{"compound": "gaseous P(CF3)3", "system": "name: tris(trifluoromethyl)phosphine", "method": "binary-encounter-Bethe (BEB) theory on G0W0 levels//ωB97X-D3(BJ)", "remark": "this method missed its lab check", "peak total electron-impact ionisation cross-section [Å²]": 17.3}
{"compound": "fluorine substituting for oxygen in amorphous indium gallium zinc oxide (In:Ga:Zn = 1:2:1)", "system": "O site, first coordination shell in the undefected structure: 3 Ga at 1.82, 1.85, 2.09 Å", "method": "HSE06 (relaxed in HSE06)", "remark": "a learned potential made the glass; not checked against measurements; one site in one model", "Fermi level, counted upwards from the conduction band minimum, at which the ion takes two electrons and parts into a neutral O vacancy and a distant ion (charge +1) [eV]": 0.25}
{"compound": "alpha-quartz SiO2", "space_group": "P3221", "system": "Zr on Si's site next to a vacancy of Si, net spin 1 μB at charge -1 and 0 μB at charge -2", "method": "DD-r2SCAN", "remark": "the same atoms are lower as another defect; it has rearranged away from the named sites; such values missed their lab check", "emission FWHM at 0 K for electron capture in charge state -1 [eV]": 0.71, "emission FWHM at 0 K for hole capture in charge state -2 [eV]": 0.71}
{"compound": "polar orthorhombic (Pca21) ZrO₂ with Ca on 6.25% of the cation sites and Nb on 12.5% of the cation sites", "system": "stress-free boundary conditions, one quasirandom Zr₂₆Nb₄Ca₂O₆₄ simulation cell, whole-cell polarization switching that swaps polar and spacer layers", "method": "HSE06 on r2SCAN+rVV10 geometries", "remark": "not checked against measurements", "polarization switching barrier [meV per formula unit]": 36.6}
{"compound": "bare (0001)-oriented Ru", "system": "band of the symmetric C-H stretch of CH3 bonded to C (2 modes per cell) at the reacting site after the step Cu(acac)2 → Cu(acac)* + acac*, slab model with a cell area of 1.0 nm²", "method": "r2SCAN+rVV10", "remark": "the product may have lower forms", "⟨d⟩ of the stretching bonds [Å]": 1.095, "axial component of the bond's Cartesian interatomic force constant [eV/Å²]": 29.5}
{"compound": "amorphous multicomponent oxide with In, Ga and Zn cations in a mole ratio of 1:3:6", "system": "O atom (bonded to 1 In, 1 Ga and 1 Zn; 3.22 Å from the defect) at an O vacancy (charge 0; the missing O was bonded to 1 Ga and 2 Zn; nearest metals Zn at 1.3 Å, Ga at 1.6 Å, Ga at 2.8 Å, Zn at 2.9 Å and Zn at 3.4 Å)", "method": "HSE06 on r2SCAN geometries", "remark": "such values missed their lab check; a learned potential made the glass", "¹⁷O quadrupolar coupling constant C_Q [MHz]": 4.80}
{"compound": "amorphous indium-gallium oxide (1:1 In:Ga)", "system": "O atom (bonded to 3 In and 1 Ga; 3.18 Å from the defect) at an O vacancy (charge +2; the missing O was bonded to 3 In and 1 Ga; nearest metals In at 2.4 Å, In at 2.5 Å, Ga at 2.7 Å, In at 2.7 Å and Ga at 3.2 Å)", "method": "HSE06 on r2SCAN geometries", "remark": "such values missed their lab check; a learned potential made the glass; the structure isn't a minimum in HSE06", "¹⁷O quadrupolar coupling constant C_Q [MHz]": 3.07}
{"compound": "gas-phase conversion of WF₅I to WF₄I₂ via protonolysis by HI with release of HF", "method": "PW6B95-D3(BJ)//ωB97X-D3(BJ)", "remark": "the same calculation in ωB97M-V missed its lab check on transition metals' reaction enthalpies", "enthalpy change of the reaction at 298 K [kJ/mol]": 28.8}
{"compound": "amorphous gallium-zinc oxide (1:5 Ga:Zn)", "system": "Zn atom (neighbours O at 1.88, 1.89 and 1.94 Å; nearest metal Zn at 2.80 Å; 2.35 Å from the defect) at an O vacancy (charge +2; the missing O was bonded to 1 Ga and 3 Zn; nearest metals Zn at 1.8 Å, Zn at 2.1 Å, Zn at 2.3 Å, Ga at 2.5 Å and Zn at 3.2 Å)", "method": "DFT (r2SCAN)", "remark": "such values missed their lab check; a learned potential made the glass", "⁶⁷Zn quadrupole coupling C_Q (eQV_zz/h) [MHz]": 52.9, "asymmetry η_Q of the quadrupole coupling tensor": 0.34}
{"compound": "initially bare Si(111)-(2×2) adatom–rest-atom surface after adsorption of 5.9 HCl per nm²", "system": "reaction HCl(g) → HCl(surface, split or whole), in-plane supercell area: 1.53 nm2", "method": "r2SCAN+rVV10", "remark": "this method missed its lab check on metals; a rebuilt layer, which a real surface needn't reach", "average reaction energy from zero to this coverage [eV]": -2.33, "mean energy of reaction for raising the coverage from 3.9 per nm² to this value [eV]": -1.49}
{"compound": "Ni₃Si", "space_group": "Pm-3m", "system": "Ar trapped at a vacancy of Ni, Ar coordinated by 11 Ni and 1 Si, one Si displaced from its lattice site onto the Ni sublattice", "method": "DFT (r2SCAN)", "remark": "rough, from a coarse k-mesh", "relaxation volume ΔV_rel [Å3]": 12.8}
{"compound": "vacuum-separated Hf₀.₅Zr₀.₅O₂ (001) slab containing 6 cation planes and constructed from the antipolar orthorhombic structure (space group Pbca)", "system": "indexing basis (a, b, c) = (10.0, 5.2, 5.1) Å, interleaved Hf and Zr planes, ε_∥ = +1.5% (biaxial), both faces bare", "method": "PBEsol on r2SCAN+rVV10 geometries", "remark": "not checked against measurements; it may have no barrier to the lower form; only metastable", "E_surf (mean of both faces, relative to the equally strained crystal) [J/m^2]": 1.68, "formation energy from unstrained monoclinic (P21/c) bulk [meV per cation]": 538.1, "absolute value of the vacuum-level discontinuity across the film [eV]": 0.00}
{"compound": "TiN(111), with a full layer of NH in the places of the next N", "system": "F atom (in F5W; bonded to W; accepting 2 H bonds from N; one of 4 alike) of the adsorbed product of the step N-H* + WF6 → N-WF5* + HF, coverage 1.08 per nm²", "method": "RPBE ΔSCF on r2SCAN+rVV10 geometries", "remark": "its lab check passed, but had no case like this; an idealized termination; the product may have lower forms", "F 1s binding energy (referenced to the Fermi level, calibrated to one measured line) [eV]": 684.88}
{"compound": "polar orthorhombic (Pca21) HfO2 with Er on 6.25% of the cation sites and compensating vacancies on 1.56% of the O sites", "system": "(111) film at -2% biaxial strain, one quasi-random Hf30Er2O63 cell, uniform polarization reversal with oxygen crossing the cation planes, through Pbcm", "method": "DFT (r2SCAN)", "remark": "the same calculation in r2SCAN+rVV10 missed its lab check; real films switch at far lower fields", "intrinsic coercive field from max. dE/dP along the path, forward switching [MV/cm]": 18.0, "intrinsic coercive field from the maximum slope of the switching path, backward [MV/cm]": 17.6}
{"compound": "AlN", "system": "vanadium incorporated on the Al sublattice, charge -1, spin 3/2, about C1 symmetry, nucleus: Al with 4 N at 1.84 to 1.90 Å, 3.13 Å from the atom with the most spin", "method": "hybrid DFT (HSE06)", "remark": "the isotropic part lacks core polarization", "aluminum-27 A-tensor principal value closest to zero [MHz]": 6.09, "intermediate-magnitude principal value of the ²⁷Al hyperfine tensor [MHz]": 6.22, "largest-magnitude principal value of the ²⁷Al hyperfine tensor [MHz]": 8.19}
{"compound": "NH₂/r-GeO₂(110) (clean)", "system": "associative (non-dissociative) adsorption at 0.93 nm⁻²", "method": "r2SCAN+rVV10", "remark": "not checked against measurements; depends on the slab's thickness", "adsorption energy, defined as E(adsorbate/surface) − E(surface) − E(free adsorbate) [eV]": -1.70}
{"compound": "fluorinated wurtzite ZnO(10-10) with 11.9 F/nm²", "system": "ligand transfer F* + SiHCl3 → Cl* + SiHFCl2, which hands Cl to a top Zn atom (originally bonded to 4 F and 1 O), in-plane supercell area: 1.34 nm2", "method": "HSE06-D3(BJ)//r2SCAN+rVV10", "remark": "not checked against measurements; the ligand ends on another atom; the surface is metastable, as it has a lower form", "E(separated products) − E(most strongly bound state found) [eV]": 0.54}
{"compound": "amorphous multicomponent oxide with In, Ga and Zn cations in a mole ratio of 2:1:2", "system": "O atom (bonded to 2 In and 1 Zn at 1.93 to 2.11 Å), undefected host, quenched structure no. 6", "method": "DFT (r2SCAN)", "remark": "such values missed their lab check; a learned potential made the glass", "¹⁷O quadrupolar coupling constant C_Q [MHz]": 6.02, "asymmetry η_Q of the quadrupole coupling tensor": 0.61}
{"compound": "amorphous multicomponent oxide with In, Ga and Zn cations in a mole ratio of 10:1:1", "system": "In atom (bonded to 6 O; 3.71 Å from the defect) at an O vacancy holding one H (charge -1; as H on metal; the missing O was bonded to 2 In and 1 Ga; nearest metals In at 1.6 Å, In at 2.1 Å, Ga at 2.4 Å, Zn at 3.6 Å and In at 3.9 Å)", "method": "HSE06 on r2SCAN geometries", "remark": "such values missed their lab check, which had only other elements; a learned potential made the glass; it may ionize in a larger cell; metals trap two of the electrons, and in HSE06 such forms are almost never as stable as charge +1", "¹¹⁵In quadrupole coupling C_Q (eQV_zz/h) [MHz]": -156}
{"compound": "CuAl2", "space_group": "I4/mcm", "system": "randomly placed In atoms on Al sites, 6.2 per 100 lattice sites, or 9% of the Al sites", "method": "DFT-PBEsol", "electronic density of states at the Fermi energy, N(E_F) [states/(eV atom)]": 0.33}
{"compound": "missing oxygen atom with 2 added hydrogen atoms near the interface of HfO₂/SiO₂ on Si₀.₇₅Ge₀.₂₅(001) strained to the lattice of Si", "system": "a-SiO₂ region, distance d = 0.9 Å from interface 1, SiO₂ on the top Si₀.₇₅Ge₀.₂₅(001) face", "method": "hybrid DFT (HSE06)", "remark": "one site in one model; shallow levels aren't counted", "sole stable charge state within the Si₀.₇₅Ge₀.₂₅ band gap [e]": 0.00}
{"compound": "the gas-phase dissociative ionization e⁻ + MgCl(NMe2) → MgCl + NMe2⁺ (rearranged) + 2 e⁻", "method": "CCSD(T)//ωB97X-D3(BJ)", "remark": "not checked against measurements", "thermochemical threshold at 0 K [eV]": 8.67}
{"compound": "monoclinic ZrO₂", "system": "Cl–Y complex (Cl_O–Y_Zr), charge +1, spin 1/2, on the O site with 3 Zr at a mean 2.09 Å, about C1 symmetry, nucleus: Zr with 6 O at 2.04 to 2.23 Å and 1 Cl at 2.57 Å, 4.92 Å from the atom with the most spin", "method": "hybrid DFT (HSE06)", "remark": "this charge is never the stable one; the isotropic part is numerically unsure by about 3 MHz; the isotropic part lacks core polarization", "a_iso(⁹¹Zr) [MHz]": -9.81}
{"compound": "Si-N cleavage reaction in silicon nitride wet etching by aqueous HF₂⁻ (model cluster SiF₃-NHSiH₃)", "system": "1 M etchant, 6 more waters treated explicitly, associative channel", "method": "LC-ωPBE-D3(BJ)/SMD//B3LYP-D4", "remark": "this method missed its lab check", "complexation free energy at 25 °C (reactant complex minus separated reactants) [kJ/mol]": 30.2, "Gibbs free energy of the first intermediate (adduct) relative to the separated reactants at 25 °C [kJ/mol]": 2.2, "ΔG(separated reactants → TS2) at 25 °C with 4 H transfers in TS2 [kJ/mol]": 5.3, "relative free energy at 25 °C of the adduct formed as the second intermediate, with the sum of the isolated reactants set to zero [kJ/mol]": 0.9, "Gibbs free energy change at 25 °C from the separated reactants to the third transition state (2 H transfers) [kJ/mol]": 1.1, "ΔG(INT3, adduct) vs. separated reactants at 25 °C [kJ/mol]": -11.9}